Computed values

We ran PBEsol on F migration along the Σ5 (310)[001] symmetric tilt grain boundary in fcc Ir (remark: the same calculation in r2SCAN missed its lab check) and found that its migration barrier of the pair of substitutional F and a vacancy on Ir sites (along [001]) is 1.75 eV, its migration barrier of the pair of substitutional F and a vacancy on Ir sites (along [1-30]) is 1.70 eV, its migration barrier of the interstitial F (along [001]) is 2.31 eV and its migration barrier of the interstitial F (along [1-30]) is 1.39 eV.